DFT results

DD-PBE0 on HSE06 geometries gives a defect pair of a Sc dopant on a Hf site and a F dopant on an O site in ordered Hf0.5Zr0.5O2 (No. 7) (polar orthorhombic phase, Hf and Zr in alternate (001) planes, charge -1, spin 1/2, on the O site with 2 Hf and 1 Zr at a mean 2.11 Å, about C1 symmetry) a net spin on all the F atoms of 0.01 electrons, a net spin on all the Hf atoms of 0.13 electrons, a net spin on all the O atoms of 0.30 electrons, a net spin on all the Sc atoms of 0.00 electrons and a net spin on all the Zr atoms of 0.56 electrons.
PBE0-D3(BJ)//ωB97X-D3(BJ) predicts that the encounter complex in the gas-phase protolytic reaction of RuF5 with HCOOH yielding Ru(HCOO)F4 and HF (quartet) (remark: not checked against measurements) has an enthalpy at 298 K relative to the separated reactants of -165.7 kJ/mol.
PBEsol on r2SCAN geometries gives Os on W's site in WN (Pm-3m) (remark: not checked against measurements) a solution energy (against bulk Os and bulk W) of 1.75 eV.
r2SCAN on HSE06 geometries predicts that a defect pair of a Zr dopant on an Al site and a B dopant on an Al site in wurtzite aluminum nitride (charge 0, spin 1/2, about C1 symmetry, nucleus: Al with 4 N at 1.85 to 1.90 Å, 3.25 Å from the atom with the most spin) (remark: the isotropic part lacks core polarization) has an isotropic ²⁷Al hyperfine coupling a of 35.6 MHz and an axial ²⁷Al hyperfine coupling b (A∥ = a + 2b) of 1.90 MHz.
DFT (r2SCAN) gives a defect pair of interstitial Cu and a Sr dopant on a Hf site in m-hafnia (charge -1) a Bader charge of O (one atom 1.6 Å from the defect's centre) of -1.28 e, a Bader charge of O (one atom 1.7 Å from the defect's centre) of -1.28 e, a Bader charge of O (one atom 2.4 Å from the defect's centre) of -1.29 e, a Bader charge of O (one atom 2.6 Å from the defect's centre) of -1.35 e, a Bader charge of Hf (one atom 2.7 Å from the defect's centre) of 2.60 e and a Bader charge of Hf (one atom 2.8 Å from the defect's centre) of 2.59 e.
DFT (r2SCAN) gives a defect pair of a Se dopant on an As site and As on the Ga site in cubic gallium(III) arsenide (charge +1, atom: As with 3 As at 2.49 Å and 1 Se at 3.02 Å, part of the defect) a Bader charge of As (ground state) of 0.18 e and a change in the Bader charge of As (from the perfect crystal) of 0.85 e.
HISS predicts that an interfacial In dangling bond backed by two P and one O, with F added, in Al2O3 on In-terminated InP(001) (0.3 Å into the InP from interface 2, the lower cation-terminated (001) face of InP against Al2O3) (remark: one site in one model; the defect moves or rebonds away from this site; the site was built around H, so may be tight; a lower structure may be missing; the passivant also bonds to other atoms; not checked against measurements) has a passivation reaction energy (negative if exothermic) exchanging atoms with F2 molecules (Fermi level at mid-gap of InP) of -4.00 eV and a passivation reaction energy (negative if exothermic) from HF, releasing 1/2 H2 (Fermi level at mid-gap of InP) of -0.96 eV.
r2SCAN+rVV10 predicts that the polar Pca2₁ phase of ZrO2 with 12.5 cat.% Ce (clamped to the polar phase's (001) plane at +2% biaxial strain, in its own lowest orientation, one quasi-random Zr28Ce4O64 cell) (remark: not checked against measurements) has a shortest edge of the pseudocubic cell of 5.051 Å, a middle edge of the pseudocubic cell of 5.215 Å and a longest edge of the pseudocubic cell of 5.413 Å.
r2SCAN ΔSCF on r2SCAN+rVV10 geometries predicts that a surface W atom (bonded to 10 W, and to 2 Cl of the adsorbate; 0.1 Å above the adsorbate-free surface's top heavy atom) beside reacted SnCl4 (split into Sn (on W) and 4 × Cl (on W)) on pristine W(110) (coverage 0.88 per nm²) (remark: its lab check passed, but had no case like this; other products may be lower) has a core-level W 4f7/2 binding energy (from the Fermi level, calibrated to one measured line) of 31.46 eV, a core-level W 4f7/2 binding-energy shift (relative to the substrate's own line) of 0.07 eV, an initial-state part of the W 4f7/2 shift (relative to the substrate's own line) of 0.26 eV and a final-state (screening) part of the W 4f7/2 shift (relative to the substrate's own line) of -0.19 eV.
HSE06//r2SCAN+rVV10 gives a single silver adatom supported on monolayer HfSe2 in the 1T phase (remark: the same calculation in r2SCAN+rVV10 missed its lab check on barriers; the program warned about an electronic state; may depend on the cell and k-mesh) a hopping diffusion barrier in the easiest direction of 0.189 eV.
DFT (r2SCAN) gives ZnS (zinc sulphide) (No. 186) (wurtzite structure, in tension along [0001], other stresses relaxed) a true tensile stress (at 13.3% tensile strain) of 12.9 GPa and a true tensile stress (at 15% tensile strain) of 12.6 GPa.
DD-PBE0 on HSE06 geometries predicts that a defect pair of a Ga dopant on an In site and an Al dopant on an In site in c-indium(III) oxide (charge +1, spin 1/2, on the In site with 6 O at a mean 2.18 Å and the In site with 6 O at a mean 2.19 Å, about C1 symmetry, nucleus: In with 6 O at 2.12 to 2.35 Å, 2.35 Å from the atom with the most spin) has a quadrupole coupling eQVzz/h of ¹¹⁵In of 186 MHz and a net spin on the atom (in its Voronoi cell) of -0.004 electrons.